First-principles data

Compound & Case & Functional & Remark & Electron-impact TICS at 12 eV [Å²] & Electron-impact TICS at 15 eV [Å²] & Electron-impact TICS at 20 eV [Å²] & Electron-impact TICS at 30 eV [Å²] & Electron-impact TICS at 50 eV [Å²] & Electron-impact TICS at 70 eV [Å²] \\
\hline
gaseous CF3CHO & name: trifluoroacetaldehyde & binary-encounter-Bethe (BEB) theory on G0W0 levels//ωB97X-D3(BJ) & not checked against measurements & 0.0122 & 0.187 & 1.10 & 3.55 & 6.40 & 7.62 \\
gaseous AlCl3(OH2) & name: aquatrichloroaluminium & binary-encounter-Bethe (BEB) theory on G0W0 levels//ωB97X-D3(BJ) & not checked against measurements & 0.0953 & 2.14 & 5.82 & 10.7 & 14.6 & 15.2 \\
gaseous SiF3(SMe) & name: trifluoro(methanethiolato)silane & binary-encounter-Bethe (BEB) theory on G0W0 levels//ωB97X-D3(BJ) & not checked against measurements & 0.240 & 0.959 & 2.97 & 6.80 & 10.4 & 11.6 \\
gaseous BH2(NCO) & name: (isocyanato)borane & binary-encounter-Bethe (BEB) theory on G0W0 levels//ωB97X-D3(BJ) & not checked against measurements & 0.0572 & 0.517 & 1.87 & 4.19 & 6.34 & 6.96 \\